Task: estimate the PBEsol on rescaled r2SCAN geometries (VASP) result for calcium replacing gallium at the intrinsic stacking fault on the (111) plane in GaP in No. 216 (charge -1, relative to its site in the bulk on the polar fault's lower-energy side) (remark: not checked against measurements; uncertain by about 0.005 eV from the potential step across the fault).
Answer: site energy at 0.4 Å from the fault center toward the cation face (hexagonal stacking) -0.169 eV and relative defect energy ΔE at a hexagonal (h) site 2.8 Å from the fault mid-plane towards the anion-polar face -0.049 eV